First-principles data

- Sc2OsRh (space group Fm-3m): r2SCAN meta-GGA calculated bandgap 0.00 eV
- Nd3Au3Bi4 (space group I-43d): HSE06 hybrid DFT (remark: 4f levels left out) calculated bandgap 0.75 eV